First-principles data

4H-CSi, Cu substituting for C, on the 2a site with 4 Si neighbours at a mean 1.89 Å by DD-RSH-CAM => nearest-neighbour distance dNN of Cu (neighbour: Si), charge 0 2.13 Å, magnitude of the Cu displacement from its lattice site for defect charge 0 0.02 Å, nearest-neighbour distance dNN of Cu (neighbour: Si), charge -1 2.08 Å, magnitude of the Cu displacement from its lattice site for defect charge -1 0.31 Å, nearest-neighbour distance dNN of Cu (neighbour: Si), charge -2 2.06 Å, magnitude of the Cu displacement from its lattice site for defect charge -2 0.06 Å
diamond cubic Si in No. 227, substitutional Cu by DD-RSH-CAM => nearest-neighbour distance dNN of Cu (neighbour: Si), charge +1 2.32 Å, magnitude of the Cu displacement from its lattice site for defect charge +1 0.16 Å, nearest-neighbour distance dNN of Cu (neighbour: Si), charge 0 2.30 Å, magnitude of the Cu displacement from its lattice site for defect charge 0 0.10 Å, nearest-neighbour distance dNN of Cu (neighbour: Si), charge -1 2.26 Å, magnitude of the Cu displacement from its lattice site for defect charge -1 0.06 Å